{"formula": "Si", "sg": "Fd-3m", "case": "substitutional Al on the Si site at the 30° Shockley partial dislocation, Burgers vector 1/6⟨112⟩, line along ⟨110⟩, glide plane (111), core structure: glide set, with its core atoms paired along the line, one defect per 15.4 Å of line", "xc": "dielectric-dependent r²SCAN hybrid on r²SCAN geometries", "remark": "the same calculation in r2SCAN missed its lab check", "dislocation binding energy of the defect with charge -1, positive if attractive [eV]": 0.35}
{"formula": "SiC", "sg": "P6_3mc", "case": "Na_i at the 30° Si-core Shockley partial in the basal plane, 4H polytype, Burgers vector 1/3⟨1-100⟩, line along ⟨11-20⟩, glide plane (0001), core structure: glide set, with its core atoms paired along the line, one defect per 12.3 Å of line", "xc": "HSE06 on r²SCAN geometries", "remark": "the same calculation in r2SCAN missed its lab check in Si", "binding energy to the dislocation (positive = attractive) at a Fermi level 0.72 eV above the VBM [eV]": 2.61, "binding energy to the dislocation (positive = attractive) at a Fermi level 2.96 eV above the VBM [eV]": 2.66}
{"formula": "W", "sg": "Im-3m", "case": "H interstitial at a ⟨100⟩ edge dislocation, Burgers vector ⟨100⟩, line along ⟨011⟩, glide plane (011), one defect per 8.9 Å of line", "xc": "PBEsol", "remark": "the same calculation in r2SCAN missed its lab check", "binding energy to the dislocation (positive = attractive) [eV]": 1.29}
{"formula": "GaN", "sg": "P6_3mc", "case": "Na substituting for Ga at a mixed (a+c) threading dislocation, Burgers vector 1/3⟨11-23⟩, line along [0001], glide plane (1-100), lowest core structure found, one defect per 10.4 Å of line", "xc": "r2SCAN", "remark": "this method missed its lab check in Si; may not be converged with the cell's size", "defect–dislocation binding energy at midgap EF, q = 0 at the core and q = -2 in the bulk, positive for attraction [eV]": 2.75, "dislocation binding energy of the defect with charge +1, positive if attractive [eV]": 4.49, "dislocation binding energy of the defect with charge 0, positive if attractive [eV]": 3.80, "dislocation binding energy of the defect with charge -1, positive if attractive [eV]": 3.02, "dislocation binding energy of the defect with charge -2, positive if attractive [eV]": 2.41}
{"formula": "Ir", "sg": "Fm-3m", "case": "C interstitial at the 60° 1/2⟨110⟩ dislocation, Burgers vector 1/2⟨110⟩, line along ⟨110⟩, glide plane (111), one defect per 8.1 Å of line", "xc": "PBEsol", "remark": "the same calculation in r2SCAN missed its lab check in other metals", "binding energy to the dislocation (positive = attractive) [eV]": 1.34}
{"formula": "GaAs", "sg": "F-43m", "case": "Be_Ga at the Ga core of the 30° Shockley partial dislocation, Burgers vector 1/6⟨112⟩, line along ⟨110⟩, glide plane (111), core structure: glide set, with its core atoms paired along the line, one defect per 16.0 Å of line", "xc": "r2SCAN", "remark": "this method missed its lab check in Si; includes the potential of a charged line, which depends on the cell", "defect–dislocation binding energy at midgap EF, q = +1 at the core and q = -1 in the bulk, positive for attraction [eV]": 0.14, "dislocation binding energy of the defect with charge -1, positive if attractive [eV]": -0.10}
{"formula": "Mo", "sg": "Im-3m", "case": "Hf substituting for Mo at a ⟨100⟩ edge dislocation, Burgers vector ⟨100⟩, line along ⟨011⟩, glide plane (011), one defect per 8.9 Å of line", "xc": "PBEsol", "remark": "the same calculation in r2SCAN missed its lab check in other metals", "binding energy to the dislocation (positive = attractive) [eV]": 0.92}
{"formula": "Cu", "sg": "Fm-3m", "case": "Ar on Cu's site at the 1/2⟨110⟩ edge dislocation, Burgers vector 1/2⟨110⟩, line along ⟨112⟩, glide plane (111), one defect per 8.7 Å of line", "xc": "PBEsol", "remark": "the same calculation in r2SCAN missed its lab check", "binding energy to the dislocation (positive = attractive) [eV]": 0.79}